First-principles data

DFT-r2SCAN run on orthorhombic GaRhNi14 (Amm2, orthorhombic) finished: mean Bader basin volume (Ni) = 10.7 Å³, mean Bader basin volume (Rh) = 14.3 Å³, mean Bader basin volume (Ga) = 10.6 Å³
r2SCAN+U run on BaTmCo4O7 (P1) finished: hole mass (at 10° from the normal to the ac plane) = 3.8 m_e, hole mass (at 11° from a) = 7.5 m_e, hole mass (at 2° from c) = 40 m_e
r2SCAN+rVV10 run on orthorhombic AuBeCsS2 (Cmme, orthorhombic) finished: electron effective mass = 0.42 m_e
DFT-r2SCAN run on olivine-type calcium orthogermanate finished: bulk modulus = 93 GPa